Computed values

Crystal & Case & Functional & Remark & Hafnium 4f7/2 core-electron binding energy shift (ΔCEBE) from the same level in the substrate [eV] & Initial-state Hf 4f7/2 chemical shift referenced to the substrate signal [eV] & ΔBE_final(Hf 4f7/2) vs. substrate peak [eV] \\
\hline
hydroxylated monoclinic HfO₂(-111) surface (2.3 terminal OH/nm², 2.3 bridging OH/nm²) & surface Hf atom (bonded to 6 O, and to Ru of the adsorbate; 1.9 Å below the adsorbate-free surface's top heavy atom) beside the adsorbed product of the step O-H* + Ru(EtCp)2 → O-Ru(EtCp)* + EtCpH, surface concentration Γ = 0.76 nm⁻² & r2SCAN ΔSCF on r2SCAN+rVV10 geometries & its lab check passed, but had no case like this; the product may have lower forms; less sure for a transition metal in a compound & -0.35 & -0.24 & -0.11 \\